Simulation summary

According to DFT (LDA), C18H8N4Te2 (C2/m) (pressure: 1 GPa) has a density of states within about 0.4 eV of the Fermi energy of 0.165 states/eV per atom. According to DFT-PBEsol, YCo2In (Pmma) has a formation energy from the elements of -0.3 eV/atom. At the DFT-PBEsol level, GaMnIr2 (P4/mmm) (up-up-down magnetic order) shows an average nearest-neighbour interatomic distance of 2.604 Å. According to DFT-PBEsol, CaMgTi4O10 (Amm2) ([001] axis strained uniaxially by -0.5%) has a V/N of 14 Å3/atom.